Computed values

At the DFT (PBE) level, PdPb2 (101) (I4/mcm) (11.3-Å-thick slab) (remark: doubtful) shows a density of states within about 0.2 eV of the Fermi level of 0.420 states/eV per atom.
At the DFT (r2SCAN) level, the (100) surface of YCrO3 (Pnma) (8.4 Å film) (remark: not the ground state) shows a magnetic moment of 0.60 μB per atom.